compound & symmetry & system & theory & remark & result \\
\hline
SiC & P63mc & cleavage through a sheet of interstitial H in the (0001) plane, 4H polytype, 12.2 H per nm² or 1 per primitive cell of the plane, neutral cell, cut between atomic planes 1.89 Å apart, with Si outermost on one side and C on the other & PBEsol on rescaled r2SCAN geometries & not checked against measurements; may depend on the slab's thickness; the guests by themselves already part the crystal & change in relaxed work of separation per H atom (bulk-to-surface segregation energy, negative if embrittling) -3.73 eV; change in relaxed work of separation ΔW$_{sep}$/W$_{sep}$,0 relative to the pure crystal -98.2 %; ideal work of separation to form two relaxed surfaces 0.135 J m⁻² \\
the reaction CH2N* → HCN* + H* on Mo/Si-terminated tetragonal MoSi2(110) & - & - & harmonic transition-state theory on rev-vdW-DF2 & this method missed its lab check on barriers & lg(k$_{fwd}$/s⁻¹) at 200 °C 3.3; lg(k$_{fwd}$/s⁻¹) at 300 °C 5.0; lg(k$_{fwd}$/s⁻¹) at 400 °C 6.2; log10(k$_{rev}$/s⁻¹) at 300 °C, per site at unit coverages 6.2 \\